| Compound | System | Functional | Remark | Result |
|---|---|---|---|---|
| O vacancy with 2 of its neighboring O swapped for 2 N, near the a-HfO<sub>2</sub>/a-In<sub>3</sub>GaZn<sub>2</sub>O<sub>8</sub> interface | at a depth of 0.1 Å in amorphous HfO<sub>2</sub> from interface 1 | r²SCAN | one site in one model; one charge is only metastable; the glass itself may hold the carrier; involves a charge at which two N have bonded as N2 or its anion; the defect moves or rebonds away from this site; the same calculation in HSE06 missed its lab check | (+6/+5) charge transition level above the a-In<sub>3</sub>GaZn<sub>2</sub>O<sub>8</sub> VBM -0.09 eV |
| N_O + H near the interface of amorphous Al<sub>2</sub>O<sub>3</sub> on amorphous In<sub>3</sub>GaZn<sub>2</sub>O<sub>8</sub> | at a depth of 0.1 Å in amorphous In<sub>3</sub>GaZn<sub>2</sub>O<sub>8</sub> from interface 1 | TASK | one site in one model; a metastable level in HSE06; the glass itself may hold the carrier; the passivant doesn't stay bonded at the defect; includes a wider rearrangement of the stack; its depth differs with its charge; the same calculation in HSE06 missed its lab check | (+5/+4) charge transition level above the a-In<sub>3</sub>GaZn<sub>2</sub>O<sub>8</sub> VBM 0.88 eV |